Nb2Si2BiSb (P4mm)
functional: SG4
remark: doubtful: it includes the strain energy of another functional's geometry
energy of mixing from NbSiSb and NbSiBi in the P4/nmm structure: 7.817 meV/atom